Q: What does optB88-vdW//rev-vdW-DF2 give for the reaction CH3C(CH)(CH3)N* → CH3C(CH)CH3* + N* on Si-terminated hexagonal MoSi2(10-11) (remark: the same calculation in rev-vdW-DF2 missed its lab check)?
A: The forward activation barrier from the adsorbed reactant is 0.79 eV.

Task: estimate the RPBE//rev-vdW-DF2 result for the reaction AlH(CH3)Br* → Al(CH3)Br* + H* on Al-terminated Al3Ta(110) (remark: the top lies below the separated reactants or products).
Answer: forward activation barrier from the adsorbed reactant 0.45 eV and transition-state energy referenced to the vapor-phase reactant -0.91 eV

Q: What does rev-vdW-DF2 give for CH₃NC(CH₂)NCH₂* dissociation to CH₃NCCH₂* + CH₂N* on NiSi₂(111)-Si (remark: this method missed its lab check)?
A: The forward activation barrier from the adsorbed reactant is 0.95 eV.

Task: estimate the RPBE//rev-vdW-DF2 result for the reaction H2* → 2 H* on Al/Ni-terminated NiAl(110) precovered with 7.5 Cl per nm² (supercell area of 0.94 nm²).
Answer: forward activation barrier from the adsorbed reactant 0.10 eV, reverse reaction barrier with respect to separately adsorbed products 0.56 eV and transition-state energy referenced to the vapor-phase reactant 0.15 eV